Ni3Sn (P63/mmc), Ga_{Sn}, on 1 of 6 sublattice sites / TM / density of states within about 0.4 eV of the Fermi energy: 0.895 states/eV per atom
NiAs-type SnCu (P63/mmc), V substituting for Sn, 1 in 16 / r2SCAN+D3(BJ)-ATM / substitution energy: 1.40 eV
Mg3PtAl3Ge2 (P-62m), (10-10) surface, d_slab = 11.7 Å / v2-sregTM / density of states within about 0.2 eV of the Fermi energy: 0.223 states/eV per atom
Ca3Mn2O7 (Cmc21) / DFT (LDA) (remark: not the ground state) / max. atomic spin moment ms: 2.802 μ_B
LiAgC2 (P-6m2), (11-20) surface, d_slab = 3.8 Å / DFT (LDA) / VBM depth below vacuum: 6.68 eV
Ca3Ga4Al2 (C2/m), Al_{Ca}^0 (12-fold site), 27-atom supercell / DFT-PBEsol / density of states within about 0.4 eV of the Fermi energy: 0.404 states/eV per atom
Y3FeAg (P21/m), (0 1 0) surface, d_slab = 7.6 Å / DFT-r2SCAN / average nearest-neighbor distance: 2.592 Å / separation of the film's two opposite outermost atomic planes: 5.920 Å / closest atom–atom distance: 2.224 Å
KCdAs (P4/nmm) / DFT-PBEsol / atomic volume: 26.8 Å3/atom
Y8GeAs4S3 (R-3m), Sn substituting for As (site 2 of 2), 1 in 8 / PET-OMat-S (machine-learned potential) / substitution energy: 2.27 eV
Y2SnC (R-3m), neutral C vacancy, 28-atom cell / r2SCAN+SOC / density of states within about 0.4 eV of the Fermi energy: 0.363 states/eV per atom
Ba2LaNbO6 (I4/m), v_{O}^0 (6-fold site), 40-atom supercell / DFT-PBEsol / maximum displacement of a host atom from its unrelaxed position: 0.164 Å
Pd12AuSn3 (P4/mmm), Pt substituting for Pd (site 2 of 5), 1 in 24 / PET-OMat-S (machine-learned potential) / substitution energy: 0.12 eV
LaCoNiP2, thin (100)-oriented layer, thickness ~8 Å, Sc replacing the outermost La atoms / DFT-PBEsol / density of states within about 0.2 eV of the Fermi energy: 0.603 states/eV per atom
Ca3Pd2Ga3Ge (P-62m), (10-10) surface, d_slab = 6.3 Å / DFT-PBEsol / density of states within about 0.2 eV of the Fermi energy: 0.353 states/eV per atom
Bi3AsS3 (P21/m), Bi_{S}^0 (site 2 of 3), vs. pure elements, 28 atoms/cell / DFT-PBEsol / formation energy E_f: 1.60 eV
CrB-type TaB, Zr_{Ta}, on 1 of 14 sublattice sites / DFT-r2SCAN / substitution energy: 0.29 eV